| formula | symmetry | system | method | remark | room-temperature resistivity [μΩ cm] |
|---|---|---|---|---|---|
| LaIrNi | P-6m2 | - | DFT (PBEsol) | doubtful | 39.5 |
| Y3IrAg2 | P-3m1 | - | DFT (r2SCAN) | - | 20.3 |
| MoCu | P2_1/m | - | DFT (PBEsol) | - | 12.0 |
| Sc4TiO4 | I4/m | - | DFT (PBEsol) | - | 59.5 |
| Sc2Ru3Ga | Cmmm | - | DFT (PBEsol) | - | 17.6 |
| MgAl2Si2 | P-3m1 | - | DFT (r2SCAN) | doubtful | 74.8 |
| RuNi3Si8 | Pm-3m | +2.4% biaxial strain in the (001) plane | DFT (r2SCAN) | - | 15.7 |
| ZrTa2SiC2 | P6_3mc | - | DFT (PBEsol) | - | 19.7 |
| NbWGe2Si2 | P4mm | - | DFT (PBEsol) | - | 17.2 |
| Ta2Ti2GeSi | P4mm | - | DFT (r2SCAN) | - | 19.2 |
| Rh3Al | I4/mmm | - | DFT (r2SCAN) | - | 36.8 |
| HfZrMoCu | P4mm | - | DFT (PBEsol) | - | 26.3 |